{"formula": "monoclinic Zr2Fe2Ge2C", "sg": "#12", "xc": "r2SCAN", "states at the Fermi level per eV per atom of its element (Zr 4d)": 0.41, "states at the Fermi level per eV per atom of its element (Fe 3d)": 0.36, "states at the Fermi level per eV per atom of its element (Ge 4s)": 0.006, "states at the Fermi level per eV per atom of its element (Ge 4p)": 0.088, "states at the Fermi level per eV per atom of its element (C 2p)": 0.065}
{"formula": "Fe5Pt6Ge", "sg": "Immm", "xc": "r2SCAN", "states at the Fermi level per eV per atom of its element (Fe 3d)": 0.82, "states at the Fermi level per eV per atom of its element (Pt 5d)": 0.22, "states at the Fermi level per eV per atom of its element (Ge 4s)": 0.053, "states at the Fermi level per eV per atom of its element (Ge 4p)": 0.23}
{"formula": "monoclinic Ag2Zn3Ga2", "sg": "#12", "xc": "r2SCAN", "states at the Fermi level per eV per atom of its element (Ag 4d)": 0.060, "states at the Fermi level per eV per atom of its element (Zn 3d)": 0.007, "states at the Fermi level per eV per atom of its element (Ga 4s)": 0.096, "states at the Fermi level per eV per atom of its element (Ga 4p)": 0.37}
{"formula": "tetragonal SrCaPd2", "sg": "#123", "xc": "r2SCAN", "states at the Fermi level per eV per atom of its element (Sr 4d)": 0.36, "states at the Fermi level per eV per atom of its element (Ca 3d)": 0.26, "states at the Fermi level per eV per atom of its element (Pd 4d)": 0.16}
{"formula": "monoclinic Ca2AlSi", "sg": "#11", "xc": "r2SCAN", "states at the Fermi level per eV per atom of its element (Ca 3d)": 0.34, "states at the Fermi level per eV per atom of its element (Al 3p)": 0.54, "states at the Fermi level per eV per atom of its element (Si 3p)": 0.29}
{"formula": "orthorhombic HoAu3", "sg": "#59", "xc": "r2SCAN", "states at the Fermi level per eV per atom of its element (Ho 5d)": 0.55, "states at the Fermi level per eV per atom of its element (Au 5d)": 0.055}
{"formula": "tetragonal LaRuIrB2", "sg": "#119", "xc": "r2SCAN", "states at the Fermi level per eV per atom of its element (La 5d)": 0.33, "states at the Fermi level per eV per atom of its element (La 4f)": 0.046, "states at the Fermi level per eV per atom of its element (Ru 4d)": 0.22, "states at the Fermi level per eV per atom of its element (Ir 5d)": 0.14, "states at the Fermi level per eV per atom of its element (B 2p)": 0.11}
{"formula": "tetragonal Mg2AgSn", "sg": "#123", "xc": "r2SCAN", "states at the Fermi level per eV per atom of its element (Ag 4d)": 0.028, "states at the Fermi level per eV per atom of its element (Sn 5s)": 0.089, "states at the Fermi level per eV per atom of its element (Sn 5p)": 0.45}
{"formula": "tetragonal ScNb2Ru3", "sg": "#123", "xc": "r2SCAN", "states at the Fermi level per eV per atom of its element (Sc 3d)": 0.15, "states at the Fermi level per eV per atom of its element (Nb 4d)": 0.72, "states at the Fermi level per eV per atom of its element (Ru 4d)": 0.50}
{"formula": "orthorhombic Cu14GeSi", "sg": "#38", "xc": "r2SCAN", "states at the Fermi level per eV per atom of its element (Cu 3d)": 0.094, "states at the Fermi level per eV per atom of its element (Ge 4s)": 0.10, "states at the Fermi level per eV per atom of its element (Ge 4p)": 0.31, "states at the Fermi level per eV per atom of its element (Si 3p)": 0.32}
{"formula": "hexagonal ZrMn3B2", "sg": "#191", "xc": "r2SCAN", "states at the Fermi level per eV per atom of its element (Zr 4d)": 0.45, "states at the Fermi level per eV per atom of its element (Mn 3d)": 0.59, "states at the Fermi level per eV per atom of its element (B 2p)": 0.083}
{"formula": "BaPdZrS3", "sg": "P21/m", "xc": "r2SCAN", "states at the Fermi level per eV per atom of its element (Ba 5d)": 0.013, "states at the Fermi level per eV per atom of its element (Pd 4d)": 0.083, "states at the Fermi level per eV per atom of its element (Zr 4d)": 0.023, "states at the Fermi level per eV per atom of its element (S 3p)": 0.032}